When Ba₂LaInS₅ (space group Cmc2₁) is calculated with r2SCAN, the refractive index for polarisation parallel to the a-axis is 2.372, the index of refraction for b-polarized light is 2.327 and the n (E ∥ c) is 2.297.
When ordered GeSe₀.₂₅S₀.₇₅ (space group Pm) is calculated with r2SCAN and r2SCAN+rVV10, the refractive index for light polarized at θ = 1° from z and φ = 0° from x is 2.482, the refractive index for light polarized at θ = 89° from z and φ = 180° from x is 3.675 and the index of refraction for b-polarized light is 4.169.